{"formula": "monoclinic LAO", "sg": "C2/m, no. 12", "xc": "DFT-r2SCAN", "ρ [g/cm³]": 3.78, "E_coh [eV atom⁻¹]": 6.59, "experiment": "LaAlO3 (rhombohedral perovskite, R-3c): density 6.51 g/cm³"}
{"formula": "Be3Sb2P4", "sg": "P21", "xc": "r2SCAN+rVV10", "ρ [g/cm³]": 3.80, "energy relative to the most stable decomposition products [meV per atom]": 105, "E_coh [eV atom⁻¹]": 3.68}
{"formula": "hexagonal Sr3Y2Si3", "sg": "P63/mcm, no. 193", "xc": "DFT-r2SCAN", "ρ [g/cm³]": 3.70, "energy relative to the most stable decomposition products [meV per atom]": 137, "E_coh [eV atom⁻¹]": 3.94, "D(E_F) [per eV per atom]": 0.12}
{"formula": "orthorhombic BaNb2Co2As4", "sg": "Imma, no. 74", "xc": "DFT-r2SCAN", "ρ [g/cm³]": 6.56, "energy relative to the most stable decomposition products [meV per atom]": 85, "E_coh [eV atom⁻¹]": 4.60, "D(E_F) [per eV per atom]": 0.53}
{"formula": "cubic HfNbFe4", "sg": "F-43m, no. 216", "xc": "DFT-r2SCAN", "ρ [g/cm³]": 9.74, "energy relative to the most stable decomposition products [meV per atom]": 16, "E_coh [eV atom⁻¹]": 5.37, "D(E_F) [per eV per atom]": 0.72}
{"formula": "NiHfSe4", "sg": "P-1", "xc": "r2SCAN+rVV10", "ρ [g/cm³]": 7.08, "energy relative to the most stable decomposition products [meV per atom]": 70, "E_coh [eV atom⁻¹]": 4.61}
{"formula": "monoclinic AuGeNbO5", "sg": "Cm, no. 8", "xc": "DFT-r2SCAN", "ρ [g/cm³]": 6.72, "energy relative to the most stable decomposition products [meV per atom]": 170, "E_coh [eV atom⁻¹]": 5.28}
{"formula": "orthorhombic Sc2Ta3Ir5", "sg": "Pmma, no. 51", "xc": "DFT-r2SCAN", "ρ [g/cm³]": 16.07, "E_coh [eV atom⁻¹]": 7.56, "D(E_F) [per eV per atom]": 0.354}